DFT results

Within PBEsol, Sn substituting for Si in titanium disilicide in P3212 (1-in-18 replacement) is found to have a density of states within about 0.4 eV of the Fermi level of 0.422 states/eV per atom.

Within r²SCAN, Au5SnAs2 in Immm is found to have a density of states within about 0.4 eV of the Fermi level of 0.376 states/eV per atom.

Al3BP4 in Cm was studied in GFN1-xTB (tight binding), where its elastic Debye temperature equals 525.3 K.

Sn substituting for Sb in C1 Nb2 Sb1 in R-3m (1-in-13 replacement) was studied in PBEsol (remark: doubtful), where its substitution energy equals 0.02 eV.

Within B3LYP, Cl substituting for O in GdVO4 in I41/amd (1 in 24) (remark: doubtful) is found to have a computed widest gap near the Fermi level of 2.797 eV.

Within optPBE-vdW, an Au1 K1 Se1(0 1 0) slab in Cmcm (film 8.1 angstroms in thickness) is found to have an electron affinity of 2.76 eV.

a C2 Ti1 V2(0 1 0) slab in Immm (film 4.0 angstroms in thickness) was studied in HISS, where its computed band gap equals 0.00 eV.

ordered Sr2Mg0.5Zn0.5SbAs in Cm was studied in PBEsol, where its formation energy equals -0.94 eV/atom.